DFT results

Within GFN1-xTB (tight binding), C2Ge5Si5 in P3m1 is found to have a lowest zone-centre optic mode frequency (negative when imaginary) of -48.49 cm⁻¹.

Within PET-OMat-S+D3(BJ) (machine-learned potential), ordered ZnTe0.75Se0.25 in P-43m is found to have a lowest zone-centre optic mode frequency (negative when imaginary) of 44.17 cm⁻¹.

Within PET-OMat-S+D3(BJ) (machine-learned potential), ordered InP0.5As0.5 in P3m1 (+3% biaxial strain in the (0001) plane) is found to have a lowest zone-centre optic mode frequency (negative when imaginary) of 29.86 cm⁻¹.

titanium ruthenium oxide (TiRuO4) in P-421m (+1% uniaxial strain along [001], other dimensions held) was studied in PBE, where its lowest zone-centre optic mode frequency (negative when imaginary) equals 72.57 cm⁻¹.

1T-TiSe2 in P-3m1 (+2% biaxial strain in the (0001) plane, other dimensions held) was studied in r²SCAN+D3(BJ), where its lowest zone-centre optic mode frequency (negative when imaginary) equals 124.8 cm⁻¹.

ordered PbSe0.5Te0.5 in P3m1 was studied in PBE, where its lowest zone-centre optic mode frequency (negative when imaginary) equals 29.51 cm⁻¹.

Within PBE, yttrium iron oxide (YFeO3) in Pm-3m is found to have a lowest zone-centre optic mode frequency (negative when imaginary) of -119.6 cm⁻¹.

Within MACE-MPA-0 (machine-learned potential), a 2D sheet of SnSeTe (+3.6% biaxial strain in its plane) is found to have a lowest zone-centre optic mode frequency (negative when imaginary) of 94.10 cm⁻¹.

Within SevenNet-l3i5 (machine-learned potential), chalcopyrite InAgS2 is found to have a lowest zone-centre optic mode frequency (negative when imaginary) of 38.81 cm⁻¹.

Ni3PtGe2Si2 in Pm was studied in MACE-MPA-0 (machine-learned potential), where its lowest zone-centre optic mode frequency (negative when imaginary) equals 79.96 cm⁻¹.

iridium nickel silicide (IrNiSi) in F-43m was studied in LDA, where its lowest zone-centre optic mode frequency (negative when imaginary) equals 199.9 cm⁻¹.

Within SevenNet-0 (machine-learned potential), SrMgFeH6 in F-43m (on the lattice of BaMgFeH6) is found to have a lowest zone-centre optic mode frequency (negative when imaginary) of -510.0 cm⁻¹.

B2AsSb in P3m1 (-2.4% biaxial strain in the (0001) plane) was studied in PBEsol, where its lowest zone-centre optic mode frequency (negative when imaginary) equals 104.8 cm⁻¹.

rock-salt LiCl in Fm-3m (+1% biaxial strain in the (001) plane) was studied in r2SCAN (remark: doubtful), where its lowest zone-centre optic mode frequency (negative when imaginary) equals 149.4 cm⁻¹.

Au3In in Pm-3m was studied in LDA, where its lowest zone-centre optic mode frequency (negative when imaginary) equals 56.27 cm⁻¹.

Within Stillinger-Weber (force field), CdZn6Se2Te5 in R3m is found to have a lowest zone-centre optic mode frequency (negative when imaginary) of 26.67 cm⁻¹.